crystal; symmetry; case; functional; result
TiIn; -; (001) film, about 10 Å thick ({10-10} on the underlying hexagonal axes), with Cd for the outermost In; PBEsol; "mean distance to the nearest neighbour 2.874 Å; height between the outermost atoms 8.508 Å; distance from a replaced site to the nearest atom of the rest of the film 2.880 Å"
(10-11)-oriented Pt2Sn5 surface; R-3m, No. 166; 11.7 Å slab; r²SCAN; "mean distance to the nearest neighbour 2.745 Å; distance between the film's outermost nuclei 10.70 Å; shortest distance between two atoms 2.690 Å"
(100)-oriented LaMnFeSi2 surface; I-4m2, No. 119; 5.9 Å slab; r²SCAN; "mean distance to the nearest neighbour 2.506 Å; distance between the film's outermost nuclei 4.142 Å; shortest distance between two atoms 2.333 Å"
(11-20)-oriented La2AsBi surface; R-3m, No. 166; 8.9 Å slab; r²SCAN; "mean distance to the nearest neighbour 3.021 Å; distance between the film's outermost nuclei 7.180 Å; shortest distance between two atoms 2.938 Å"
BaNiO2; Cmcm; (100) surface, 11.3 Å film; r²SCAN; "mean distance to the nearest neighbour 2.037 Å; distance between the film's outermost nuclei 10.37 Å; shortest distance between two atoms 1.797 Å"
(001)-oriented Ir2O2F3 surface; C2/c, No. 15; 5.4 Å slab; r²SCAN; "mean distance to the nearest neighbour 1.870 Å; distance between the film's outermost nuclei 6.084 Å; shortest distance between two atoms 1.776 Å"
(001)-oriented Hf2Zn3 surface; Cmcm, No. 63; 4.2 Å slab; r²SCAN; "mean distance to the nearest neighbour 2.729 Å; distance between the film's outermost nuclei 3.165 Å; shortest distance between two atoms 2.688 Å"
CdSn2O2Br2; C2/m; sheet, 1 layer; r2SCAN+rVV10; "mean distance to the nearest neighbour 2.340 Å; height between the outermost atoms 3.986 Å; lattice constant a 3.708 Å; lattice constant b 12.59 Å"
ordered W0.5Mo0.5S1.5Se0.5; Pmc21, No. 26; freestanding sheet, 3 layers thick; HSE06+D3; "mean distance to the nearest neighbour 2.403 Å; height between the outermost atoms 16.04 Å; mean spacing of the layers 6.390 Å"
(001)-oriented Fe2Pt2Ni3 surface; I4/mmm, No. 139; 12.4 Å slab; PBEsol; "mean distance to the nearest neighbour 2.532 Å; distance between the film's outermost nuclei 10.52 Å; shortest distance between two atoms 2.426 Å"
(100)-oriented Al2BP2As surface; I-4m2, No. 119; 7.3 Å slab; r²SCAN; "mean distance to the nearest neighbour 2.181 Å; distance between the film's outermost nuclei 6.010 Å; shortest distance between two atoms 1.927 Å"
ordered W0.6Mo0.4S1.2Se0.8; Cm, No. 8; freestanding sheet, layer count 1; r2SCAN+D3(BJ); "mean distance to the nearest neighbour 2.432 Å; height between the outermost atoms 3.606 Å; lattice constant a 3.225 Å; lattice constant b 27.85 Å"
(110)-oriented Ru2PtCuAl2 surface; P4/mmm, No. 123; 8.5 Å slab; r²SCAN; "mean distance to the nearest neighbour 2.532 Å; distance between the film's outermost nuclei 6.726 Å; shortest distance between two atoms 2.479 Å"
Ca3Mg4Y2; -; (0001) film, about 10 Å thick (on the ordered crystal's own axes), with Na for the outermost Ca; PBEsol; "mean distance to the nearest neighbour 3.223 Å; height between the outermost atoms 9.061 Å; distance from a replaced site to the nearest atom of the rest of the film 3.251 Å"
(11-20)-oriented VMoN2 surface; P-6m2, No. 187; 8.4 Å slab; r²SCAN; "mean distance to the nearest neighbour 2.032 Å; distance between the film's outermost nuclei 6.841 Å; shortest distance between two atoms 1.924 Å"
Y3CBi; P4/mbm; (100) surface, 3.4 Å film; r²SCAN; "mean distance to the nearest neighbour 2.473 Å; distance between the film's outermost nuclei 2.429 Å; shortest distance between two atoms 2.241 Å"
rutile MoO2; P42/mnm; (101) surface, 10.4 Å film; r²SCAN; "mean distance to the nearest neighbour 1.950 Å; distance between the film's outermost nuclei 9.289 Å; shortest distance between two atoms 1.883 Å"
(110)-oriented La3Ag2Zn surface; P4/mmm, No. 123; 5.3 Å slab; r²SCAN; "mean distance to the nearest neighbour 3.053 Å; distance between the film's outermost nuclei 2.880 Å; shortest distance between two atoms 3.043 Å"
ScPd; -; slab cut parallel to the (110) plane, ≈9 Å thick, Sc → Hf substitution at the outermost Sc sites; PBEsol; "mean distance to the nearest neighbour 2.653 Å; height between the outermost atoms 8.050 Å; distance from a replaced site to the nearest atom of the rest of the film 2.600 Å"
BiSbSeTe2; Cm; sheet, 1 layer; r2SCAN+D3(BJ); "mean distance to the nearest neighbour 2.955 Å; height between the outermost atoms 7.398 Å; lattice constant a 4.233 Å; lattice constant b 22.05 Å"
ZrNb2Mo2; -; slab cut parallel to the (001) plane, thickness t ≈ 9 Å (ordered-cell indices), W substitution at the outermost Mo sites; PBEsol; "mean distance to the nearest neighbour 2.714 Å; height between the outermost atoms 7.107 Å; distance from a replaced site to the nearest atom of the rest of the film 2.623 Å"
Gd2Tl; P63/mmc; (11-20) surface, 5.4 Å film; PBEsol; "mean distance to the nearest neighbour 3.194 Å; distance between the film's outermost nuclei 3.375 Å; shortest distance between two atoms 3.149 Å"
At2Br; C2, No. 5; freestanding sheet, 2 layers thick; r2SCAN+D3(BJ); "mean distance to the nearest neighbour 2.858 Å; height between the outermost atoms 7.349 Å; mean spacing of the layers 4.087 Å"
(010)-oriented Sc4CN surface; C2/m, No. 12; 8.1 Å slab; r²SCAN; "mean distance to the nearest neighbour 2.148 Å; distance between the film's outermost nuclei 6.598 Å; shortest distance between two atoms 2.031 Å"